formula; symmetry; system; theory; remark; result; expt.
Ni3PtFeMn; P4mm; (110) facet, slab thickness = 7.4 Å; DFT (PBEsol); -; work function 4.8 eV; -
Y5NiAu4; P4/mmm; (110) surface, 5.0 Å film; DFT (LDA); -; density of states within about 0.2 eV of the Fermi level 0.957 states/eV per atom; -
VAlSrO5; C2/c; neutral vanadium antisite on the strontium site, 32-atom supercell, referenced to the pure elements; DFT (r2SCAN); -; formation energy 3.5 eV; -
CdCsBr2Cl; P4/mmm; -; DFT (r2SCAN); -; "density 4.514 g/cm³; mean distance to the nearest neighbour 2.928 Å; mean distance from Cl to its 2 nearest neighbours 2.633 Å; mean distance from Br to its 2 nearest neighbours 2.774 Å"; -
CoCrO4; Cmcm; -; WC; -; calculated band gap 0.0 eV; -
hexagonal lithium peroxide; P63/mmc; iron-for-lithium substitution (FeLi) (site 1 of 2), substitution level 1/36; TASK; -; calculated gap between filled and empty levels 0.122 eV; -
Ir7Nb5; Pmm2; -; LAK; -; density of states within about 0.4 eV of the Fermi level 0.739 states/eV per atom; -
Ni3Ti2Si4; P-3m1; (11-20) facet, slab thickness = 3.8 Å; hybrid DFT (HSE06); -; calculated band gap 0.0 eV; -
Nb11Ti; P2/m; -; HSEsol; -; density of states within about 0.4 eV of the Fermi level 1.200 states/eV per atom; -
Cd4MgS3Se2; R3m; (11-20) facet, slab thickness = 6.3 Å; MS0; -; electron affinity 3.7 eV; -
Pt5Mo; -; film with its surfaces parallel to the (010) planes, ≈12 Å thick, Pt → Ir substitution at the outermost Pt sites; DFT (PBEsol); -; density of states within about 0.2 eV of the Fermi level 1.050 states/eV per atom; -
Sn3Sb2As; I4/mmm; (110) facet, slab thickness = 12.0 Å; r2SCAN+SOC; doubtful: it includes the strain energy of another functional's geometry; surface energy 0.3 J/m2; -
MgCaS2; Cmcm; (001) facet, slab thickness = 16.4 Å; rev-vdW-DF2; doubtful: it includes the strain energy of another functional's geometry; surface energy 0.5 J/m2; -
AlAg2KF6; R-3; mercury-for-aluminum substitution (HgAl), substitution level 1/4; DFT (r2SCAN); -; "lattice constant a 5.844 Å; lattice constant c 15.02 Å; mean distance from the doped site to its 6 nearest neighbours 2.301 Å; change in volume per atom 3.427 %"; -
Ga5ZnAg6; C2/m; neutral gallium antisite on the silver site (GaAg) (site 2 of 2), periodic cell with 36 atoms; SOGGA; -; density of states within about 0.4 eV of the Fermi level 0.330 states/eV per atom; -
hcp iron; -; nickel on a lattice site (NiFe), substitution level 1/36; DFT (r2SCAN); -; "lattice constant a 2.522 Å; lattice constant c 4.381 Å; change in volume per atom 22.38 %"; -
La2GaAl5; Amm2; (010) surface, 6.6 Å film; N12; -; density of states within about 0.2 eV of the Fermi level 0.821 states/eV per atom; -
orthorhombic molybdenum monoboride; -; (100) facet, slab thickness = 4.7 Å; hybrid DFT (HSE06); -; calculated band gap 0.0 eV; bulk MoB (β, Cmcm): band gap 0 eV (metallic, no gap)
cubic magnesium peroxide; -; boron-for-oxygen substitution (BO), dopant: B, 12.5%; LAK; -; "net spin moment of the cell 1 μB; largest spin moment on one atom 0.303 μB"; -
Zr3Au; P4/mmm; (110) surface, 6.8 Å film; DFT (PBEsol); -; work function 3.9 eV; -
Pd4La2GeAs3; C222; silicon-for-arsenic substitution (SiAs) (5-fold site), substitution level 1/9; SG4; -; density of states within about 0.4 eV of the Fermi level 0.447 states/eV per atom; -
GeSiC; P1; arsenic-for-germanium substitution (AsGe) (site 3 of 4), substitution level 1/8; DFT (PBEsol); doubtful; substitution energy 0.5 eV; -
Ni3CuCo16Ti4; P-43m; -; PET-OMat-S (machine-learned potential); -; volume 12 Å³/atom; -
Zr2Hf2C3O; R-3m; nitrogen-for-oxygen substitution (NO), substitution level 1/4; vdW-DF2; doubtful: it includes the strain energy of another functional's geometry; substitution energy 1.6 eV; -